Computed values

With vdW-DF-C09, we obtain for nickel substituting for rhodium (Ni_Rh) in Li-Zr-Rh-Sn compound LiZrRhSn (space group F-43m) (1 in 8) (remark: doubtful: it includes the strain energy of another functional's geometry) a substitution energy of 1.7 eV.

Calculations on CoCrS2Br2 (space group P2_1/m) with rev-vdW-DF2 (remark: without LO-TO splitting) yield a highest zone-center phonon frequency of 381 cm⁻¹.

Calculations on indium substituting for aluminum (In_Al) (next to 12 Al) in Au-Al compound AuAl7 (space group Fm-3m) (1 in 56) with vdW-DF2 yield a substitution energy of 1.1 eV.

With DFT (LDA), we obtain for Br substituting for C in V2AlC MAX phase (space group P63/mmc) (1 in 8) (remark: doubtful: it includes the strain energy of another functional's geometry) a substitution energy of 5.4 eV.

Calculations on the (001) facet of W-Cr compound W2Cr (space group Cmcm) (6.5 Å film) with DFT (r2SCAN) yield a work function of 4.9 eV.

With hybrid DFT (HSE06), we obtain for BaInAs (barium indium arsenide) (space group Pnma) a calculated band gap of 0.0 eV.

With DFT-PBEsol, we obtain for selenium substituting for tellurium (Se_Te) in ZrInTe (zirconium indium telluride) (space group P4/nmm) (1 in 8) a substitution energy of -0.4 eV.

Calculations on Ga2BN2P (space group Imm2) with DFT-PBEsol yield a mean electron effective mass of 0.35 electron masses.

With r²SCAN+SOC, we obtain for the (010) Ag2HgSiSe3Te surface (space group Cm) (4.2 Å film) an electron affinity of 3.7 eV.

Calculations on the (0001) GeSi5 surface (space group R32) (12.7 Å film, hydrogen-capped) with hybrid DFT (HSE06) yield an ionization potential of 4.8 eV.

With BEEF-vdW, we obtain for zinc substituting for copper (Zn_Cu) in YbCuSb (ytterbium copper antimonide) (space group P6_3/mmc) (1 in 8) (remark: doubtful: it includes the strain energy of another functional's geometry) a substitution energy of 0.6 eV.

With r²SCAN+rVV10, we obtain for fluorine substituting for oxygen (F_O) (site 2 of 2) in Ca3RuO6 (calcium ruthenium oxide) (space group R-3) (1 in 24) a net spin moment of the cell of 9 μB and a largest spin moment on one atom of 1.447 μB.